When Mg1 O6 Ti2 Zn1 in No. 146 is calculated with DFT-LDA (remark: doubtful: it includes the strain energy of another functional's geometry), the energy of mixing from ZnTiO3 and MgTiO3 in the R-3 structure is -2.438 meV/atom.